At the PBEsol level, MgSe$_2$ (C2/m) shows a shortest distance from Mg to another atom of 2.702 Å.